Simulation summary

r2SCAN+rVV10 predicts that Ca16Bi31SbO64 (Cm) (remark: with spin-orbit coupling) has a signed distance to the hull of all other phases (positive above) of 43 meV per atom.

r2SCAN gives Hf2AuSb3 (P-4m2) (remark: with spin-orbit coupling) a signed distance to the hull of all other phases (positive above) of 37 meV per atom.